DFT results

compound & space group & functional & result \\
\hline
NbCrFe & Amm2 & r2SCAN meta-GGA & 4d-projected electron count per Nb site in the occupied bands 4.3; occupied Nb 4d band centre relative to EF -2.23 eV; 3d-projected electron count per Cr site in the occupied bands 5.2; occupied Cr 3d band centre relative to EF -1.98 eV; 3d-projected electron count per Fe site in the occupied bands 6.7; occupied Fe 3d band centre relative to EF -2.75 eV \\
MgCr3(SO4)6 & R3 & r2SCAN+U & 3d-projected electron count per Cr site in the occupied bands 4.0; DOS-weighted average of E − E_VBM over occupied Cr 3d states -2.68 eV; 3p-projected electron count per S site in the occupied bands 1.2; DOS-weighted average of E − E_VBM over occupied S 3p states -6.72 eV; 2p-projected electron count per O site in the occupied bands 4.9; DOS-weighted average of E − E_VBM over occupied O 2p states -3.47 eV \\
CsTlSO4 & Cmcm & r2SCAN meta-GGA & 3p-projected electron count per S site in the occupied bands 1.2; DOS-weighted average of E − E_VBM over occupied S 3p states -6.13 eV; 2p-projected electron count per O site in the occupied bands 4.9; DOS-weighted average of E − E_VBM over occupied O 2p states -2.86 eV \\
Fe2CoRh & P4/mmm & r2SCAN meta-GGA & 3d-projected electron count per Fe site in the occupied bands 6.5; occupied Fe 3d band centre relative to EF -3.86 eV; 3d-projected electron count per Co site in the occupied bands 7.8; occupied Co 3d band centre relative to EF -2.95 eV; 4d-projected electron count per Rh site in the occupied bands 8.4; occupied Rh 4d band centre relative to EF -3.61 eV \\
Rb5Np2O8(O2)2 & C2/m & r2SCAN meta-GGA & 4p-projected electron count per Rb site in the occupied bands 6.0; occupied Rb 4p band centre relative to EF -10.50 eV; 6d-projected electron count per Np site in the occupied bands 1.7; occupied Np 6d band centre relative to EF -3.90 eV; 5f-projected electron count per Np site in the occupied bands 3.7; occupied Np 5f band centre relative to EF -2.33 eV \\
Ba2ZnGeN & P2_1/m & r2SCAN+rVV10 & 5p-projected electron count per Ba site in the occupied bands 6.0; occupied Ba 5p band centre relative to EF -12.84 eV; 3d-projected electron count per Zn site in the occupied bands 9.9; occupied Zn 3d band centre relative to EF -6.84 eV; 4s-projected electron count per Ge site in the occupied bands 1.8; occupied Ge 4s band centre relative to EF -7.61 eV \\
La5FeAu2 & Pbam & r2SCAN meta-GGA & 5d-projected electron count per Au site in the occupied bands 9.5; occupied Au 5d band centre relative to EF -4.91 eV \\
YPd2ZnGa2 & P-3m1 & r2SCAN meta-GGA & 4d-projected electron count per Y site in the occupied bands 2.0; occupied Y 4d band centre relative to EF -2.27 eV; 4d-projected electron count per Pd site in the occupied bands 9.3; occupied Pd 4d band centre relative to EF -3.58 eV; 3d-projected electron count per Zn site in the occupied bands 10; occupied Zn 3d band centre relative to EF -7.60 eV \\
tetragonal tungsten bronze Ba3Nb5O15 & - & r2SCAN meta-GGA & 5p-projected electron count per Ba site in the occupied bands 5.9; occupied Ba 5p band centre relative to EF -13.43 eV; 4d-projected electron count per Nb site in the occupied bands 2.6; occupied Nb 4d band centre relative to EF -6.25 eV; 2p-projected electron count per O site in the occupied bands 4.9; occupied O 2p band centre relative to EF -5.02 eV \\
Ba2SrAl2Si2 & Immm & r2SCAN meta-GGA & 5p-projected electron count per Ba site in the occupied bands 6.0; occupied Ba 5p band centre relative to EF -14.16 eV; 3p-projected electron count per Al site in the occupied bands 2.6; occupied Al 3p band centre relative to EF -2.66 eV; 3p-projected electron count per Si site in the occupied bands 3.8; occupied Si 3p band centre relative to EF -1.98 eV \\
Mg5In2Sn & Immm & r2SCAN meta-GGA & 5s-projected electron count per In site in the occupied bands 1.5; occupied In 5s band centre relative to EF -5.46 eV; 5p-projected electron count per In site in the occupied bands 3.0; occupied In 5p band centre relative to EF -2.93 eV; 5s-projected electron count per Sn site in the occupied bands 1.7; occupied Sn 5s band centre relative to EF -7.28 eV \\
Pd2P2O7 & C2/m & r2SCAN meta-GGA & 4d-projected electron count per Pd site in the occupied bands 8.5; DOS-weighted average of E − E_VBM over occupied Pd 4d states -1.50 eV; 3p-projected electron count per P site in the occupied bands 1.0; DOS-weighted average of E − E_VBM over occupied P 3p states -6.54 eV; 2p-projected electron count per O site in the occupied bands 4.8; DOS-weighted average of E − E_VBM over occupied O 2p states -4.58 eV \\
TlSe-type In0.5Ga0.5Te & I4/mcm & r2SCAN+rVV10 & 5s-projected electron count per Te site in the occupied bands 1.7; occupied Te 5s band centre relative to EF -11.37 eV; 5p-projected electron count per Te site in the occupied bands 4.2; occupied Te 5p band centre relative to EF -2.98 eV \\
MgAg6Sn2 & P4_2/mnm & r2SCAN meta-GGA & 4d-projected electron count per Ag site in the occupied bands 9.8; occupied Ag 4d band centre relative to EF -5.18 eV; 5s-projected electron count per Sn site in the occupied bands 1.7; occupied Sn 5s band centre relative to EF -7.61 eV; 5p-projected electron count per Sn site in the occupied bands 3.5; occupied Sn 5p band centre relative to EF -3.29 eV \\
PtInGa & P-62m & r2SCAN meta-GGA & 5d-projected electron count per Pt site in the occupied bands 9.0; occupied Pt 5d band centre relative to EF -3.96 eV; 5s-projected electron count per In site in the occupied bands 1.1; occupied In 5s band centre relative to EF -5.91 eV; 5p-projected electron count per In site in the occupied bands 1.9; occupied In 5p band centre relative to EF -4.48 eV \\
Rb7EuFe6O2(PO4)8 & P-1 & r2SCAN+U & 3d-projected electron count per Fe site in the occupied bands 5.6; DOS-weighted average of E − E_VBM over occupied Fe 3d states -5.63 eV; 3p-projected electron count per P site in the occupied bands 1.0; DOS-weighted average of E − E_VBM over occupied P 3p states -5.23 eV; 2p-projected electron count per O site in the occupied bands 5.1; DOS-weighted average of E − E_VBM over occupied O 2p states -2.96 eV \\